First-principles data

Formula & Space group & Functional & Result \\
\hline
Zr2PdZn6 & P-3m1 & r²SCAN & energy width ΔE of the hyperbolic window 0.00 eV; mean ε2 over 800–2500 nm (interband only, no Drude term) 53 \\
CsScVF6 & #74 & r2SCAN+U shifted to the HSE06 gap & refractive index along the a axis at 589 nm 1.53; b-axis refractive index at 589 nm 1.50; n_c(589 nm) 1.54 \\
Au14SnSb & #38 & r²SCAN & calculated band gap including spin-orbit coupling 0.00 eV \\
LaAlSi & #187 & r²SCAN & lanthanum 5d density of states at the Fermi energy per eV per lanthanum atom 0.28; lanthanum 4f density of states at the Fermi energy per eV per lanthanum atom 0.072; aluminum 3p density of states at the Fermi energy per eV per aluminum atom 0.14; silicon 3p density of states at the Fermi energy per eV per silicon atom 0.080 \\
Cu2Ge3O8 & #12 & r2SCAN+U & average volume of copper atoms by Bader partitioning 10.0 Å³; average volume of germanium atoms by Bader partitioning 6.1 Å³; average volume of oxygen atoms by Bader partitioning 11.9 Å³ \\
RbBiBe2F8 & #155 & HSE06 & calculated smallest direct band-gap energy E_g,dir 7.05 eV; calculated band gap including spin-orbit coupling 5.97 eV; calculated SOC-corrected minimum direct gap 5.97 eV \\
Ba2Au6Ge & #164 & HSE06 & calculated band-gap energy 0.00 eV \\
LiNp4O12 & P-1 & r2SCAN+U & formation energy -2.87 eV/atom \\
RbTbCdBr6 & P-31c & r2SCAN+rVV10 & ab-plane effective electron mass 0.65 m0; conduction-band effective mass along c 6.1 m0 \\
FeRh6Ir & Fm-3m & r²SCAN & average volume of iron atoms by Bader partitioning 9.9 Å³; average volume of rhodium atoms by Bader partitioning 14.0 Å³; average volume of iridium atoms by Bader partitioning 15.3 Å³ \\
SrAg5Te4 & #71 & r2SCAN+rVV10 & average volume of silver atoms by Bader partitioning 22.9 Å³; average volume of strontium atoms by Bader partitioning 19.8 Å³; average volume of tellurium atoms by Bader partitioning 35.1 Å³ \\
Ba2RhCu3Sb4 & #115 & r²SCAN & imaginary dielectric function ε_2 (interband only) at 3 eV 9.5; imaginary dielectric function ε_2 (interband only) at 5 eV 8.1 \\
BaSc4Si5O17 & P21/m & r²SCAN & effective mass of electrons 5.30 m0 \\
Sc4Al3 & #191 & r²SCAN & average volume of scandium atoms by Bader partitioning 16.5 Å³; average volume of aluminum atoms by Bader partitioning 25.1 Å³ \\
ScCoRhSn & #216 & r²SCAN & mean atoms-in-molecules (AIM) charge on Sc 1.54 e; mean atoms-in-molecules (AIM) charge on Co -0.34 e; mean atoms-in-molecules (AIM) charge on Rh -1.27 e; mean atoms-in-molecules (AIM) charge on Sn 0.07 e \\
Ti2Pt2Au & #127 & r²SCAN & imaginary dielectric function ε_2 (interband only) at 3 eV 14; imaginary dielectric function ε_2 (interband only) at 5 eV 16 \\
NaAlO2 (sodium aluminate) & #33 & r²SCAN & mean atoms-in-molecules (AIM) charge on Na 0.87 e; mean atoms-in-molecules (AIM) charge on Al 2.56 e; mean atoms-in-molecules (AIM) charge on O -1.71 e \\
CsTlGeSeS2 & #12 & r2SCAN with spin–orbit coupling & valence-band spin splitting Δ_v 0.00 meV; spin-splitting parameter α of the valence band 0.00 eV Å; spin splitting of the conduction band 0.00 meV; coefficient α of the linear-in-k spin splitting in the conduction band 0.00 eV Å \\
BaLaGaS4 & #11 & r2SCAN+rVV10 shifted to the HSE06 gap & b-axis refractive index at 589 nm 2.42; n(589 nm) at 53° from the a axis 2.43; principal index of refraction at λ = 589 nm with vibration direction 35° from c 2.48 \\
Ta2NbGa & #123 & r²SCAN & incompressibility 187 GPa \\
CuMg14NiO16 & #47 & r²SCAN & site-averaged Cu spin moment (incl. induced contributions) 0.86 Bohr magnetons; site-averaged Ni spin moment (incl. induced contributions) 1.86 Bohr magnetons \\
LaNiPdGa & #164 & r²SCAN & unscreened free-carrier plasma energy ħω_p 4.56 eV; minimum unscreened ħω_p over polarizations 3.30 eV; lowest bulk plasmon energy 12.35 eV; Q_LSP (−ε′/ε″) at 633 nm 0.02; solar-weighted absorptance of an optically thick sample 41 %; visible light transmittance of a 10 nm film 33 % \\
La5Ge2Se2 & #64 & r2SCAN+rVV10 & shortest Ge–Ge bond length 2.93 Å; shortest La–Se bond length 3.05 Å; shortest La–Ge bond length 3.13 Å \\
Sr2ZnBiSb & Cmc21 & HSE06 & calculated smallest direct band-gap energy E_g,dir 0.70 eV; calculated band gap including spin-orbit coupling 0.28 eV; calculated SOC-corrected minimum direct gap 0.28 eV \\
SrMg6Zn2 & #123 & r²SCAN & C11 50.1 GPa; C12 31.2 GPa; C13 37.8 GPa; C33 44.3 GPa; C44 36.6 GPa; C66 31.9 GPa \\
C10H12MnN2O8S2 & #14 & r2SCAN+rVV10 & average volume of nitrogen atoms by Bader partitioning 14.4 Å³; average volume of hydrogen atoms by Bader partitioning 4.4 Å³; average volume of manganese atoms by Bader partitioning 10.2 Å³; average volume of carbon atoms by Bader partitioning 10.2 Å³; average volume of oxygen atoms by Bader partitioning 17.0 Å³; average volume of sulfur atoms by Bader partitioning 5.1 Å³ \\
BaNdFe2O5 & #51 & r2SCAN+U & separation of the two highest valence bands in the VBM spin channel 0.00 eV \\
BiMn7O12 & #12 & r2SCAN+U & shortest Mn–O bond length 1.93 Å; shortest Bi–O bond length 2.61 Å \\
Ba4Cu3O6Se & #229 & r²SCAN & shear modulus 50.2 GPa; Young's modulus (Y) 128 GPa; Poisson's ratio 0.28; crystal density 6.29 g/cm^3; bulk modulus under hydrostatic loading 97.6 GPa; universal anisotropy factor A_U 0.01 \\
CuTiTeO6 & #15 & r2SCAN+U & Cu-site μ_spin magnitude (incl. SOC) 0.75 Bohr magnetons \\
Sr2Rh3Ge2 & #51 & r²SCAN & color coordinate L* 76; a* value 2; CIELAB b* -1; chroma C* 3 \\
BaLaCrTiO6 & #51 & r2SCAN+U & mean atoms-in-molecules (AIM) charge on Ba 1.57 e; mean atoms-in-molecules (AIM) charge on La 2.17 e; mean atoms-in-molecules (AIM) charge on Cr 1.87 e; mean atoms-in-molecules (AIM) charge on Ti 2.36 e; mean atoms-in-molecules (AIM) charge on O -1.33 e \\